formula, symmetry, case, theory, result
Y2LuZn6Al6, Fmmm, -, HSE06, density of states within about 0.4 eV of the Fermi energy 0.215 states/eV per atom; isotropic shear modulus μ (Hill approximation) 59.42 GPa; polycrystalline Young's modulus (Hill) 144.2 GPa; Poisson's ratio (Voigt–Reuss–Hill average) 0.213; longitudinal sound speed in the polycrystalline material 5.458 km s⁻¹; transverse sound velocity vt of the polycrystalline aggregate 3.295 km s⁻¹
W3Pd2, I4/mmm, on the lattice of Nb3Pd2, r2SCAN, density of states within about 0.2 eV of the Fermi energy 0.737 states/eV per atom